When the initial uptake of HfCl4 after the inhibitor (dimethylamino)trimethylsilane (100 Pa; a full layer wherever it stays) on bare Co(0001) surface relative to amorphous SiO2 with 4.1 OH nm⁻² (10 Pa precursor partial pressure) is calculated with transition-state theory on r²SCAN+rVV10 (no better than guessing on published processes) (remark: this method missed its lab check on sticking probabilities; first steps on ideal surfaces, not a film's selectivity; one patch of a glass that a learned potential made; the slab has a lower form; this approach missed its lab check on selectivity; uptake on Co(0001) is rough; uptake on SiO2 may be too high), the log10[uptake rate on Co(0001) / uptake rate on SiO2] at 150 °C is 13.6 and the log10[uptake rate on Co(0001) / uptake rate on SiO2] at 250 °C is 11.7.